Relaxed structures from a DFT study of interstitial C near the interface of SiO2 on the polar faces of 4H-SiC (model 3)

They can include metastable forms and reference structures, such as a clean host or a free molecule. Learned potentials proposed many of the starting structures, and made any amorphous part.

A periodic cell (C92H8O62Si119, charge -1, net moment 1 μB), relaxed in r2SCAN:
281
Lattice="11.0972 0 0 -0.4268 11.089 0 -0.2774 0.1456 26.3739" pbc="T T T"
C 8.032 0.822 0.608
C 10.15 3.099 0.603
C 4.128 4.524 0.591
C 3.278 7.518 0.568
C 5.501 9.673 0.625
C 0.046 0.084 0.684
C 5.034 1.553 0.683
C 1.966 2.214 0.727
C 7.14 3.792 0.653
C 1.167 5.264 0.711
C 6.316 6.739 0.741
C 0.346 8.201 0.74
C 9.303 6.016 0.761
C 8.512 9.018 0.769
C 2.42 10.44 0.821
Si 9.794 1.355 1.135
Si 3.721 2.776 1.225
Si 2.872 5.774 1.248
Si 6.748 2.05 1.289
Si 0.735 3.541 1.293
Si 8.863 4.288 1.282
Si 5.857 5.009 1.29
Si -0.096 6.494 1.343
Si 8.034 7.245 1.325
Si 5.015 7.973 1.279
Si 10.238 9.468 1.349
Si 7.168 10.209 1.31
Si 4.194 10.911 1.27
Si 2.028 8.69 1.362
Si 1.617 0.572 1.595
C 9.768 1.423 2.994
C 6.741 2.04 3.18
C 3.73 2.781 3.151
C 0.765 3.541 3.188
C 8.864 4.284 3.177
C 5.865 5.001 3.178
C 2.893 5.761 3.156
C -0.09 6.493 3.224
C 8.017 7.247 3.213
C 5.008 7.968 3.175
C 10.166 9.444 3.211
C 7.169 10.175 3.162
C 4.187 10.91 3.189
C 2.028 8.699 3.251
C 1.612 0.562 3.389
Si 8.908 10.811 3.631
Si 6.35 0.306 3.842
Si 8.462 2.541 3.791
Si 5.45 3.269 3.802
Si 2.468 4.031 3.804
Si 10.578 4.766 3.831
Si 7.586 5.508 3.814
Si 4.588 6.239 3.812
Si 6.728 8.466 3.826
Si 3.738 9.192 3.845
Si 3.348 1.06 3.866
Si 0.309 1.825 3.861
Si 1.613 6.972 3.852
Si 9.728 7.732 3.858
Si 0.718 9.918 3.938
C 9.423 0.132 5.287
C 6.325 0.281 5.748
C 8.432 2.657 5.704
C 5.455 3.253 5.704
C 2.497 4.034 5.713
C 10.597 4.742 5.736
C 7.567 5.515 5.715
C 4.575 6.206 5.715
C 6.642 8.367 5.724
C 3.73 9.18 5.749
C 3.329 1.048 5.758
C 0.407 1.899 5.758
C 1.621 6.961 5.753
C 9.746 7.605 5.755
C 0.728 9.901 5.824
C 8.74 10.122 6.12
Si 9.775 1.507 6.295
Si 6.763 2.03 6.324
Si 3.751 2.78 6.348
Si 8.865 4.322 6.34
Si 5.87 4.987 6.329
Si 7.998 7.212 6.348
Si 1.59 0.572 6.381
Si 0.811 3.566 6.37
Si 2.897 5.731 6.362
Si -0.071 6.433 6.377
Si 4.974 7.908 6.361
Si 2.035 8.681 6.403
Si 4.172 10.901 6.374
Si 10.209 9.24 6.526
Si 7.016 10.025 6.469
C 9.717 1.273 8.196
C 6.728 2.02 8.217
C 3.738 2.771 8.24
C 8.878 4.263 8.232
C 5.867 4.985 8.226
C 8.015 7.207 8.247
C 1.601 0.555 8.286
C 0.772 3.52 8.27
C 2.885 5.721 8.264
C -0.076 6.465 8.286
C 4.998 7.925 8.265
C 2.039 8.669 8.307
C 7.097 10.113 8.344
C 4.154 10.889 8.267
C 10.183 9.366 8.397
Si 8.007 0.772 8.834
Si 7.163 3.754 8.82
Si 5.008 1.534 8.858
Si 2.042 2.28 8.905
Si 10.15 3 8.851
Si 4.157 4.487 8.877
Si 1.186 5.232 8.917
Si 9.307 5.985 8.88
Si 6.308 6.712 8.863
Si 3.306 7.431 8.926
Si 8.439 8.906 8.942
Si 5.407 9.645 8.927
Si 2.449 10.402 8.912
Si 10.561 11.137 8.905
Si 0.356 8.168 8.995
C 8.005 0.765 10.723
C 10.148 2.986 10.742
C 7.162 3.752 10.693
C 10.978 0.062 10.835
C 4.995 1.529 10.752
C 2.045 2.282 10.823
C 4.146 4.485 10.779
C 1.177 5.234 10.822
C 9.32 5.983 10.774
C 6.316 6.712 10.751
C 3.297 7.424 10.844
C 5.418 9.639 10.805
C 2.446 10.401 10.816
C 0.35 8.191 10.907
C 8.45 8.896 10.857
Si 6.724 2.016 11.273
Si 8.88 4.242 11.302
Si 5.875 4.981 11.304
Si 1.599 0.555 11.435
Si 9.664 1.287 11.417
Si 0.738 3.507 11.406
Si 8.022 7.153 11.445
Si 5.017 7.909 11.407
Si 7.146 10.134 11.388
Si 4.159 10.889 11.401
Si 3.76 2.774 11.459
Si 2.872 5.694 11.477
Si -0.084 6.467 11.481
Si 2.054 8.691 11.509
Si 10.149 9.431 11.517
C 6.715 1.995 13.089
C 8.905 4.251 13.13
C 5.855 4.985 13.125
C 1.602 0.587 13.326
C 0.706 3.513 13.294
C 5.026 7.877 13.283
C 7.135 10.111 13.27
C 4.183 10.886 13.287
C 9.611 1.298 13.351
C 3.79 2.781 13.449
C 2.865 5.673 13.444
C -0.064 6.481 13.403
C 8.026 7.106 13.377
C 2.083 8.722 13.447
C 10.153 9.46 13.49
Si 6.318 0.334 13.773
Si 0.235 1.792 13.843
Si 3.355 1.027 13.921
Si 8.282 2.65 13.856
Si 5.646 3.297 13.888
Si 10.511 4.753 13.89
Si 7.536 5.261 13.884
Si 4.632 6.135 13.869
Si 6.739 8.352 13.853
Si 2.386 3.912 14.043
Si 1.651 6.992 14.044
Si 9.714 7.681 14.027
Si 3.853 9.162 13.976
Si 8.775 10.662 14.001
Si 0.804 9.993 14.074
C 7.163 3.723 15.109
O 6.433 0.555 15.393
O 3.415 0.857 15.548
O 0.088 1.862 15.459
O 10.206 4.815 15.525
O 4.85 5.937 15.484
H 9.7 7.651 15.512
O 6.705 8.257 15.483
O 4.223 9.147 15.613
O 8.452 10.685 15.64
O 2.044 3.637 15.683
O 1.777 7.19 15.685
O 1.011 10.245 15.725
H 7.17 3.714 16.194
Si 1.009 2.645 16.525
Si 5.548 8.748 16.504
Si 7.1 11.107 16.452
Si 2.396 0.172 16.598
Si 10.511 4.876 17.107
Si 4.71 6.045 17.078
Si 1.865 6.749 17.237
O 1.698 1.446 17.349
O 6.297 9.955 17.291
O 7.894 1.214 17.457
O -0.001 3.423 17.523
O 0.589 5.865 17.513
O 3.178 5.866 17.508
O 5.21 7.531 17.517
O 5.515 4.856 17.794
O 2.731 10.537 17.812
O 9.319 5.491 18.022
O 1.83 7.853 18.419
Si 7.599 1.668 18.956
O 7.041 3.183 19.022
Si 5.724 4.102 19.206
Si 9.63 6.27 19.439
O 10.506 7.654 19.417
Si 2.585 10.535 19.424
O 4.467 3.17 19.624
O 6.524 0.682 19.681
Si 0.91 8.223 19.714
O 8.999 1.602 19.765
O 1.156 9.835 19.828
O 3.835 9.618 19.915
O 8.178 6.674 20.003
O 3.067 0.939 20.067
O 5.971 5.226 20.337
O 10.435 5.178 20.345
O 5.889 7.88 20.494
Si 3.849 2.182 20.764
Si 6.772 6.558 20.78
Si 4.781 8.933 21.034
O 1.354 7.632 21.165
Si 6.282 0.601 21.297
Si 9.06 1.693 21.373
O 5.032 1.547 21.673
O 5.583 10.159 21.746
O 2.924 3.053 21.753
O 9.407 3.197 21.803
Si 10.359 4.496 21.81
O 10.145 0.673 21.978
O 7.612 1.234 21.966
O 3.819 8.114 22.027
O 2.779 5.699 22.077
Si 2.465 7.278 22.294
O 0.692 4.131 22.439
O 7.103 6.39 22.356
Si 2.294 4.255 22.627
O 9.644 5.571 22.756
O 8.753 9.656 23.214
Si 8.258 6.011 23.416
Si 9.515 11.075 23.424
O 2.008 7.611 23.846
O -0.109 11.049 24.082
O 2.71 4.202 24.202
O 8.671 7.304 24.265
O 9.021 0.855 24.417
Si 8.059 8.766 24.38
O 7.775 4.932 24.482
O 6.452 8.647 24.476
O 7.133 2.46 24.611
O 5.282 4.166 24.586
O 3.959 9.125 24.633
O 5.948 11.129 24.608
O 4.068 6.427 24.735
Si 3.165 7.757 25.04
Si 7.578 1.02 25.142
Si 3.92 4.846 25.104
Si 6.758 3.899 25.18
Si 5.377 9.7 25.151
Si 0.853 0.411 25.535
O 1.399 1.984 25.674
O 8.551 9.46 25.74
O 1.773 10.563 25.759
H 9.93 3.374 25.888
H 4.758 1.676 25.958
H 0.84 5.416 25.986
H 9.065 6.19 26.047
H 6.059 6.88 26.019
H 0.097 8.338 26.017

A periodic cell (C92H8O62Si119), relaxed in r2SCAN:
281
Lattice="11.0972 0 0 -0.4268 11.089 0 -0.2774 0.1456 26.3739" pbc="T T T"
C 10.213 3.146 0.377
C 8.005 0.754 0.5
C 0.102 0.03 0.596
Si 9.848 1.33 0.635
C 4.145 4.497 0.6
C 3.296 7.488 0.576
C 5.532 9.65 0.638
C 5.068 1.53 0.698
C 2.003 2.183 0.703
C 7.163 3.749 0.652
C 1.188 5.244 0.728
C 6.336 6.707 0.743
C 9.316 5.964 0.784
C 0.353 8.178 0.781
C 8.536 8.981 0.79
C 2.448 10.407 0.813
Si 3.75 2.751 1.226
Si 0.753 3.503 1.245
Si 6.803 2.021 1.304
Si 8.889 4.204 1.279
Si 5.879 4.974 1.29
Si 2.893 5.747 1.259
Si 8.053 7.201 1.329
Si 5.036 7.944 1.277
Si 7.207 10.187 1.317
Si 4.219 10.891 1.268
Si -0.089 6.459 1.359
Si 2.05 8.66 1.361
Si 10.246 9.463 1.366
Si 1.63 0.557 1.56
C 9.356 1.716 2.284
C 6.712 2.02 3.206
C 3.726 2.763 3.152
C 0.731 3.474 3.176
C 8.874 4.266 3.206
C 5.875 4.981 3.183
C 2.896 5.731 3.168
C -0.079 6.457 3.241
C 8.029 7.231 3.215
C 5.024 7.946 3.178
C 2.054 8.668 3.248
C 7.192 10.182 3.212
C 4.189 10.885 3.185
C 10.194 9.431 3.256
C 1.628 0.535 3.363
C 9.722 1.259 3.548
Si 6.315 0.309 3.849
Si 5.436 3.257 3.816
Si 2.455 3.998 3.801
Si 7.594 5.49 3.826
Si 4.599 6.216 3.819
Si 6.735 8.444 3.83
Si 3.756 9.171 3.849
Si 3.361 1.045 3.862
Si 8.409 2.548 3.851
Si 10.567 4.735 3.851
Si 1.623 6.946 3.862
Si 9.742 7.692 3.862
Si 0.782 9.886 3.93
Si 8.889 10.584 3.94
Si 0.381 1.783 3.952
C 6.309 0.304 5.745
C 5.433 3.268 5.718
C 2.455 4.005 5.715
C 7.578 5.494 5.728
C 4.59 6.224 5.719
C 6.725 8.44 5.731
C 3.746 9.179 5.747
C 3.33 1.047 5.756
C 0.336 1.795 5.811
C 8.398 2.563 5.782
C 10.573 4.741 5.752
C 1.616 6.957 5.756
C 9.728 7.702 5.759
C 0.765 9.908 5.809
C 8.868 10.634 5.805
Si 5.868 4.993 6.346
Si 1.62 0.553 6.415
Si 9.692 1.311 6.38
Si 6.715 2.043 6.368
Si 3.737 2.78 6.36
Si 0.76 3.527 6.394
Si 8.854 4.263 6.374
Si 2.891 5.725 6.365
Si -0.091 6.467 6.384
Si 8.011 7.212 6.362
Si 5.019 7.942 6.364
Si 2.047 8.674 6.405
Si 10.153 9.413 6.428
Si 7.15 10.152 6.388
Si 4.177 10.9 6.379
C 6.711 2.024 8.249
C 3.731 2.777 8.247
C 5.865 4.992 8.235
C 1.608 0.557 8.305
C 9.714 1.289 8.261
C 0.763 3.522 8.281
C 8.874 4.267 8.255
C 2.885 5.727 8.261
C -0.087 6.482 8.279
C 8.017 7.213 8.25
C 5.013 7.939 8.257
C 2.039 8.679 8.296
C 10.151 9.422 8.313
C 7.154 10.145 8.27
C 4.162 10.897 8.264
Si 7.156 3.76 8.843
Si 10.988 0.066 8.935
Si 8.005 0.791 8.87
Si 4.999 1.541 8.88
Si 2.041 2.289 8.923
Si 10.145 3.013 8.882
Si 4.154 4.494 8.887
Si 1.183 5.246 8.917
Si 9.302 5.991 8.89
Si 6.311 6.718 8.87
Si 3.31 7.442 8.92
Si 8.444 8.921 8.927
Si 5.443 9.662 8.891
Si 2.46 10.405 8.922
Si 0.335 8.2 8.952
C 8.001 0.776 10.743
C 7.159 3.761 10.707
C 10.981 0.071 10.847
C 4.989 1.54 10.764
C 2.043 2.294 10.832
C 10.147 2.999 10.762
C 4.145 4.494 10.784
C 1.175 5.248 10.818
C 9.318 5.993 10.776
C 6.318 6.721 10.751
C 3.299 7.438 10.834
C 8.454 8.911 10.841
C 5.44 9.655 10.776
C 2.453 10.41 10.816
C 0.337 8.215 10.872
Si 6.719 2.028 11.291
Si 8.878 4.254 11.318
Si 5.873 4.992 11.314
Si 1.605 0.565 11.446
Si 9.665 1.299 11.434
Si 0.738 3.522 11.419
Si 8.023 7.166 11.445
Si 5.022 7.924 11.398
Si 7.152 10.144 11.394
Si 4.168 10.896 11.399
Si 3.758 2.785 11.475
Si 2.872 5.708 11.48
Si -0.087 6.485 11.473
Si 2.05 8.702 11.499
Si 10.149 9.443 11.521
C 6.714 2.006 13.102
C 8.903 4.263 13.14
C 5.855 4.996 13.132
C 1.605 0.597 13.329
C 0.708 3.526 13.3
C 5.026 7.89 13.273
C 7.138 10.118 13.269
C 4.187 10.891 13.282
C 9.612 1.308 13.361
C 2.864 5.686 13.443
C -0.063 6.495 13.394
C 8.026 7.12 13.374
C 2.08 8.73 13.436
C 3.79 2.791 13.457
C 10.153 9.468 13.486
Si 6.32 0.341 13.777
Si 3.359 1.033 13.925
Si 0.239 1.803 13.851
Si 8.282 2.663 13.869
Si 5.646 3.31 13.9
Si 10.512 4.767 13.893
Si 7.535 5.275 13.891
Si 4.631 6.148 13.872
Si 6.738 8.361 13.854
Si 1.65 7.004 14.043
Si 9.714 7.692 14.026
Si 3.852 9.17 13.972
Si 8.776 10.669 14.005
Si 2.387 3.924 14.051
Si 0.805 10.001 14.075
C 7.162 3.738 15.119
O 6.435 0.555 15.395
O 3.421 0.852 15.55
O 0.094 1.871 15.465
O 10.207 4.827 15.524
O 4.85 5.946 15.485
H 9.701 7.66 15.51
O 6.698 8.259 15.481
O 4.219 9.151 15.607
O 8.453 10.68 15.64
O 2.05 3.646 15.686
O 1.774 7.203 15.682
O 1.01 10.25 15.722
H 7.169 3.732 16.204
Si 1.016 2.652 16.532
Si 5.541 8.751 16.505
Si 7.102 11.104 16.455
Si 2.397 0.172 16.601
Si 10.509 4.881 17.109
Si 4.704 6.049 17.082
Si 1.86 6.756 17.235
O 1.707 1.451 17.35
O 6.294 9.956 17.291
O 7.902 1.213 17.453
O 0.004 3.431 17.525
O 0.58 5.879 17.506
O 3.17 5.866 17.498
O 5.199 7.538 17.518
O 5.508 4.866 17.81
O 2.721 10.528 17.816
O 9.315 5.483 18.028
O 1.829 7.852 18.424
Si 7.599 1.666 18.95
O 7.036 3.177 19.014
Si 5.721 4.096 19.212
Si 9.628 6.254 19.448
O 10.508 7.636 19.434
Si 2.58 10.521 19.428
O 4.464 3.162 19.629
O 6.531 0.673 19.674
Si 0.909 8.211 19.723
O 8.999 1.601 19.762
O 1.155 9.823 19.843
O 3.831 9.599 19.912
O 8.179 6.657 20.018
O 3.07 0.924 20.073
O 10.428 5.152 20.349
O 5.979 5.201 20.361
O 5.881 7.854 20.493
Si 3.854 2.167 20.766
Si 6.772 6.541 20.79
Si 4.778 8.914 21.028
O 1.358 7.612 21.172
Si 6.286 0.58 21.287
Si 9.063 1.668 21.367
O 5.043 1.532 21.671
O 5.588 10.138 21.734
O 2.932 3.029 21.768
O 9.421 3.161 21.825
Si 10.362 4.469 21.812
O 10.148 0.635 21.959
O 7.621 1.197 21.968
O 3.82 8.104 22.037
O 2.792 5.679 22.087
Si 2.471 7.257 22.294
O 0.697 4.116 22.445
O 7.108 6.393 22.372
Si 2.299 4.236 22.63
O 9.643 5.537 22.765
O 8.797 9.605 23.229
Si 8.261 5.988 23.42
Si 9.542 11.034 23.4
O 2.02 7.578 23.856
O -0.071 11.027 24.043
O 2.704 4.183 24.214
O 8.696 7.262 24.293
O 9.02 0.794 24.405
Si 8.097 8.726 24.399
O 7.763 4.917 24.49
O 6.49 8.627 24.5
O 5.892 11.093 24.533
O 7.144 2.439 24.561
O 5.279 4.113 24.6
O 3.984 9.075 24.648
O 4.089 6.39 24.746
Si 7.526 0.972 25.044
Si 3.179 7.714 25.04
Si 3.924 4.811 25.107
Si 5.392 9.664 25.148
Si 6.765 3.863 25.173
Si 0.954 0.341 25.48
O 1.48 1.92 25.652
H 10.063 3.666 25.728
O 1.854 10.489 25.734
O 8.586 9.419 25.765
H 4.79 1.658 25.972
H 0.861 5.409 26.003
H 6.079 6.849 26.021
H 9.079 6.138 26.069
H 0.077 8.326 26.057

A periodic cell (C92H8O62Si119), relaxed in r2SCAN:
281
Lattice="11.0972 0 0 -0.4268 11.089 0 -0.2774 0.1456 26.3739" pbc="T T T"
C 10.142 3.156 0.387
C 7.969 0.799 0.514
Si 9.769 1.34 0.625
C 7.117 3.767 0.631
C 4.105 4.499 0.6
C 3.26 7.497 0.585
C 5.495 9.664 0.642
C -0.396 11.08 0.563
C 5.008 1.533 0.691
C 1.947 2.187 0.724
C 1.149 5.228 0.745
C 6.302 6.717 0.741
C 9.289 5.99 0.776
C 0.325 8.175 0.79
C 8.494 8.991 0.79
C 2.384 10.431 0.853
Si 3.696 2.754 1.236
Si 8.845 4.248 1.24
Si 6.729 2.034 1.263
Si 0.693 3.482 1.294
Si 5.837 4.985 1.281
Si 2.856 5.748 1.265
Si 8.018 7.215 1.329
Si 5.004 7.954 1.279
Si 7.175 10.21 1.319
Si 4.166 10.895 1.281
Si -0.107 6.459 1.366
Si 2.017 8.673 1.376
Si 10.21 9.449 1.366
Si 1.513 0.593 1.613
C 10.343 1.458 2.287
C 6.735 2.015 3.167
C 3.724 2.762 3.163
C 0.76 3.525 3.224
C 8.875 4.203 3.167
C 5.868 4.979 3.175
C 2.896 5.74 3.174
C -0.096 6.463 3.248
C 8.023 7.216 3.215
C 5.014 7.947 3.181
C 7.175 10.17 3.208
C 4.184 10.887 3.194
C 2.04 8.667 3.262
C 10.177 9.446 3.263
C 1.642 0.529 3.416
C 9.75 1.255 3.537
Si 6.311 0.296 3.838
Si 5.44 3.255 3.803
Si 2.466 4.016 3.824
Si 7.592 5.465 3.809
Si 4.596 6.22 3.82
Si 6.726 8.432 3.83
Si 3.359 1.04 3.881
Si 0.379 1.806 3.947
Si 8.399 2.523 3.881
Si 10.581 4.732 3.856
Si 1.617 6.946 3.869
Si 9.736 7.701 3.866
Si 3.747 9.171 3.856
Si 8.858 10.594 3.941
Si 0.777 9.893 3.95
C 6.324 0.294 5.738
C 5.463 3.254 5.709
C 2.487 4.009 5.733
C 7.599 5.473 5.715
C 4.607 6.22 5.721
C 6.736 8.432 5.731
C 3.357 1.044 5.772
C 0.396 1.806 5.843
C 8.448 2.52 5.761
C 10.589 4.735 5.756
C 1.626 6.952 5.764
C 9.737 7.697 5.763
C 3.754 9.174 5.754
C 0.774 9.906 5.827
C 8.881 10.629 5.807
Si 5.886 4.984 6.34
Si 1.645 0.558 6.431
Si 9.76 1.291 6.385
Si 6.736 2.02 6.362
Si 3.761 2.775 6.367
Si 0.791 3.522 6.409
Si 8.883 4.25 6.367
Si 2.908 5.725 6.375
Si -0.079 6.463 6.388
Si 8.024 7.201 6.359
Si 5.03 7.937 6.368
Si 2.055 8.671 6.413
Si 10.165 9.407 6.433
Si 7.166 10.145 6.389
Si 4.192 10.894 6.384
C 6.736 2.017 8.241
C 8.889 4.251 8.247
C 5.882 4.985 8.232
C 8.03 7.202 8.248
C 1.631 0.548 8.321
C 9.737 1.281 8.266
C 3.752 2.772 8.253
C 0.783 3.525 8.296
C 2.902 5.726 8.269
C -0.073 6.477 8.283
C 5.028 7.933 8.261
C 2.054 8.674 8.305
C 10.164 9.416 8.318
C 7.17 10.138 8.272
C 4.182 10.89 8.27
Si 7.172 3.753 8.842
Si -0.087 0.058 8.942
Si 8.028 0.782 8.87
Si 5.019 1.535 8.88
Si 2.06 2.284 8.93
Si 10.167 3.006 8.885
Si 4.171 4.489 8.891
Si 1.199 5.245 8.926
Si 9.316 5.981 8.888
Si 6.325 6.711 8.87
Si 3.325 7.438 8.928
Si 8.459 8.913 8.928
Si 5.46 9.656 8.895
Si 2.478 10.398 8.931
Si 0.349 8.195 8.957
C 8.017 0.77 10.744
C 7.175 3.755 10.706
C 5.008 1.534 10.765
C 2.061 2.29 10.839
C 10.163 2.994 10.765
C 4.161 4.49 10.787
C 1.192 5.246 10.825
C 9.332 5.985 10.774
C 6.332 6.714 10.751
C 3.315 7.433 10.84
C 8.469 8.904 10.843
C 5.456 9.649 10.78
C 2.471 10.404 10.825
C -0.099 0.065 10.853
C 0.352 8.21 10.877
Si 6.736 2.022 11.294
Si 8.893 4.247 11.319
Si 5.888 4.986 11.317
Si 9.681 1.294 11.438
Si 0.755 3.518 11.422
Si 8.037 7.159 11.446
Si 5.038 7.919 11.401
Si 7.168 10.138 11.397
Si 4.185 10.89 11.403
Si 1.622 0.559 11.451
Si 3.775 2.78 11.478
Si 2.887 5.704 11.485
Si -0.072 6.48 11.476
Si 2.065 8.696 11.505
Si 10.163 9.438 11.526
C 6.729 2.001 13.105
C 8.917 4.258 13.141
C 5.869 4.991 13.135
C 1.62 0.592 13.334
C 0.722 3.522 13.303
C 5.041 7.885 13.276
C 7.153 10.113 13.273
C 4.203 10.886 13.286
C 9.626 1.303 13.364
C 2.878 5.681 13.447
C -0.051 6.491 13.396
C 8.04 7.114 13.375
C 2.094 8.725 13.441
C 3.806 2.786 13.461
C 10.167 9.463 13.49
Si 6.335 0.336 13.78
Si 3.374 1.028 13.93
Si 0.253 1.799 13.853
Si 8.297 2.658 13.871
Si 5.661 3.305 13.903
Si 10.525 4.762 13.894
Si 7.549 5.27 13.894
Si 4.644 6.144 13.874
Si 6.753 8.356 13.857
Si 1.661 7 14.047
Si 9.727 7.687 14.029
Si 3.867 9.165 13.976
Si 8.79 10.665 14.01
Si 2.401 3.92 14.054
Si 0.818 9.997 14.078
C 7.177 3.733 15.122
O 6.448 0.55 15.398
O 0.104 1.87 15.467
O 10.218 4.823 15.524
O 4.857 5.943 15.488
H 9.713 7.654 15.513
O 6.713 8.253 15.484
O 3.433 0.846 15.554
O 4.233 9.145 15.61
O 8.466 10.68 15.645
O 2.061 3.644 15.69
O 1.776 7.2 15.685
O 1.018 10.248 15.725
H 7.183 3.727 16.207
Si 1.024 2.652 16.534
Si 5.556 8.744 16.507
Si 7.113 11.101 16.459
Si 2.405 0.171 16.604
Si 10.514 4.878 17.11
Si 4.708 6.047 17.083
Si 1.86 6.757 17.24
O 6.308 9.95 17.293
O 1.716 1.452 17.351
O 7.904 1.209 17.461
O 0.01 3.429 17.527
O 0.583 5.875 17.513
O 3.174 5.875 17.505
O 5.214 7.532 17.521
O 5.504 4.855 17.805
O 2.723 10.526 17.82
O 9.312 5.482 18.019
O 1.82 7.855 18.427
Si 7.588 1.661 18.956
O 7.022 3.171 19.019
Si 5.707 4.091 19.211
Si 9.611 6.26 19.439
O 10.492 7.639 19.425
Si 2.562 10.525 19.431
O 4.448 3.161 19.628
O 6.517 0.667 19.676
Si 0.891 8.216 19.719
O 8.985 1.602 19.774
O 1.132 9.829 19.834
O 3.807 9.605 19.927
O 8.156 6.664 19.997
O 3.044 0.93 20.072
O 10.403 5.16 20.349
O 5.961 5.202 20.355
O 5.856 7.856 20.49
Si 3.833 2.17 20.765
Si 6.753 6.546 20.777
Si 4.757 8.914 21.037
O 1.337 7.623 21.171
Si 6.264 0.579 21.288
Si 9.035 1.683 21.379
O 5.018 1.527 21.668
O 5.572 10.137 21.74
O 2.915 3.038 21.767
O 9.378 3.182 21.829
Si 10.335 4.479 21.812
O 10.121 0.659 21.983
O 7.593 1.205 21.973
O 3.8 8.103 22.046
O 2.758 5.686 22.091
Si 2.444 7.264 22.299
O 0.669 4.109 22.435
O 7.094 6.401 22.357
Si 2.27 4.239 22.627
O 9.631 5.556 22.769
O 8.758 9.626 23.236
Si 8.241 6 23.411
Si 9.506 11.053 23.42
O 1.983 7.59 23.857
O -0.106 11.045 24.059
O 2.666 4.186 24.213
O 8.656 7.275 24.291
O 8.975 0.81 24.421
Si 8.052 8.739 24.396
O 7.088 2.449 24.549
O 7.739 4.921 24.474
O 6.444 8.636 24.493
O 5.85 11.102 24.542
O 5.239 4.14 24.584
O 3.938 9.088 24.655
O 4.043 6.401 24.753
Si 3.135 7.726 25.049
Si 7.475 0.989 25.052
Si 6.723 3.881 25.15
Si 3.88 4.821 25.107
Si 5.35 9.673 25.152
Si 0.923 0.36 25.495
O 1.429 1.939 25.668
H 9.965 3.691 25.74
O 8.535 9.425 25.765
O 1.813 10.507 25.767
H 4.719 1.654 25.966
H 0.825 5.386 26.019
H 6.048 6.862 26.019
H 9.061 6.171 26.061
H 0.056 8.325 26.066
